DFT results

monoclinic GaTe, two-dimensional (2D) nanosheet, 2 ML by DFT-LDA => electron affinity 3.84 eV
Th2S3-type Ti2O3 in Pnma, no. 62, (100) slab, t_film = 3.9 Å by GGA-PBEsol => E_surf 1.23 J m⁻²
PdNiGe in P4/nmm, no. 129, (001) slab, t_film = 12.6 Å by WC (remark: doubtful: it includes the strain energy of another functional's geometry) => E_surf 1.35 J m⁻²
Zr2SnGeO8 in Immm, no. 71 by SCAN (remark: doubtful: it includes the strain energy of another functional's geometry) => heat of formation -2.77 eV/atom
rock-salt InN, (001) slab, t_film = 7.0 Å by DFT-LDA => N(E) within ~0.2 eV of E_F 0.198 states/eV per atom
LiCa3MgB3N6 in R-3m by r²SCAN => atomic volume 12.0 Å³/atom
GaAl3PSb2As in Pm, no. 6, Ge atom occupying a Sb lattice site (next to 4 Al), 1 of 8 replaced by vdW-DF-cx (remark: doubtful: it includes the strain energy of another functional's geometry) => energy of substitution 0.74 eV
Ta2W2Se5Te3 in P3m1, no. 156, As atom occupying a Se lattice site (site 2 of 5), 1 of 15 replaced by PBE+D3(BJ) => energy of substitution 1.67 eV